DFT results

r²SCAN predicts that an O atom (bonded to 1 In and 2 Ga; 3.10 Å from the defect) at interstitial H (charge +1; as a hydroxyl; nearest metals Ga at 2.4 Å, In at 2.7 Å, Ga at 3.3 Å, Zn at 3.5 Å and Ga at 3.7 Å) in InGaZnO4 (amorphous, low density, 4.75 g/cm³) (remark: not checked against measurements; a learned potential made the glass; without the cell's charged background, about 0.2 eV higher per unit of positive charge; with the core hole its sign may differ) has an initial-state O 1s binding-energy shift (relative to its element's mean in the defect-free film) of -0.09 eV and an initial-state O 1s binding-energy shift (relative to the same atom without the defect) of 0.04 eV.

HSE gives the (B_Si + H_i) complex in α-quartz silicon dioxide (charge +1, spin 1/2, about C1 symmetry, nucleus: O with 1 B at 1.48 Å and 1 Si at 1.71 Å, with the most spin) (remark: HSE06, which gave the structure, may spread the hole too far) a net p spin on the atom (in its PAW sphere) of 0.506 electrons.

optB88-vdW//rev-vdW-DF2 gives the reaction Al(N(CH3)2)3I* → Al(N(CH3)2)2I* + N(CH3)2* on Al-terminated γ-TiAl(110) (remark: the same calculation in rev-vdW-DF2 missed its lab check) an activation barrier from the adsorbed reactant of 0.61 eV.

PBEsol on r2SCAN+rVV10 geometries predicts that a free-standing (001) film of 6 cation layers cut from antipolar orthorhombic (Pbca) HfO2 (indexed on a 10.0 × 5.2 × 5.0 Å cell, with 2 H2O taken up on each face per 52 Å² cell) (remark: not checked against measurements; sensitive to the arrangement of H) has a magnitude of the difference between its faces' vacuum levels of 0.38 eV.

harmonic transition-state theory on r2SCAN+rVV10//rev-vdW-DF2 predicts that the reaction RuO(CH2CHCHCH2)* → Ru(CH2CHCHCH2)* + O* on Ru(10-11) (remark: the same calculation in rev-vdW-DF2 missed its lab check on barriers) has a log10 of the forward rate constant in s⁻¹ (200 °C) of 9.1, a log10 of the forward rate constant in s⁻¹ (300 °C) of 9.8, a log10 of the forward rate constant in s⁻¹ (400 °C) of 10.3 and a log10 of the backward rate constant in s⁻¹ (300 °C, per site at unit coverages) of 7.7.

r2SCAN+rVV10 gives the etch step *In + *PH + HF(g) + NH3(g) → *In-F + *PH-H + NH3(g) (HF splitting its H-F bond over In and PH, with NH3 as the proton's relay) on InP(100)-(2×2), ending in P dimers with one H each (1.39 nm² cell) a length of the new In-F bond in the product of 2.16 Å and a length of the new P-H bond in the product of 1.42 Å.

RPBE at r2SCAN's lattice predicts that the (B_Si + Hf_Si) complex in β-silicon nitride (space group #176) (charge 0, C1 but nearly Cs symmetry, local vibrational mode: the 2nd highest of 3, in a phonon gap) (remark: its lab check passed, but had no case like this; may lie within the host's longitudinal optical band) has a harmonic wavenumber of 784 cm-1.

LC-ωPBE-D3(BJ)/SMD//B3LYP-D4 predicts that Si–C scission (cluster: SiF3-CH3, model for: low-k SiCOH, etchant: aq. F⁻) (1 further explicit water, etchant at 1 mol/L, associative path) (remark: this method missed its lab check; with so few waters the separated reactants lie too high, so the etchant seems too reactive) has a Gibbs energy barrier at 25 °C (largest rise from the reactants or any minimum reached first) of 129.5 kJ/mol and a log10 of the Eyring rate per bond in s⁻¹ (25 °C, 1 mol/L of etchant) of -9.9.